| formula | symmetry | case | method | calculated band gap [eV] | lab value |
|---|---|---|---|---|---|
| Al2 O3 | R3m | (11-20) slab, 9.0 Å thick | HSE06 | 5.07 | bulk Al2 O3 (α, R-3c): band gap 8.8 eV (300 K) |
| F1 P1 Sr1 Zn1 | - | thin film exposing the (100) face, roughly 8 Å in thickness, outermost Zn sites occupied by Cd | HSE06@PBE | 1.09 | - |
| Bi1 Sb1 Se1 Te2 | C2/m | nanosheet, 3L | PBE+D3(BJ) | 0.33 | - |
| Ag1 Te1 Tl1 | Pnma | (010) slab, 4.9 Å thick | HSE06@PBE | 1.10 | - |
| Ge1 N4 Sn1 Zn2 | Pc | - | PW91 | 0.69 | - |
| Hf3 O8 Zr1 | I-42m | - | r²SCAN | 5.00 | - |
| InS | - | sheet | PBE | 1.97 | - |
| GeBiSbTe4 | R3m | sheet, 1 layer | rVV10 | 0.26 | bulk GeBiSbTe4 (trigonal, R-3m): band gap 0.2 eV |